First-principles data

According to r2SCAN+U and HSE06, rhombohedral Ni2FeTaO6 [R3] has a stiffness matrix element C15 of -0.3 GPa. According to r2SCAN+U and HSE06, monoclinic ScV2O6 [Cm] has a stiffness matrix element C44 of 62.1 GPa, a stiffness matrix element C55 of 48.7 GPa, a stiffness matrix element C66 of 27.2 GPa, a stiffness matrix element C15 of -35.3 GPa, a stiffness matrix element C25 of 7.7 GPa and a stiffness matrix element C35 of -42.0 GPa.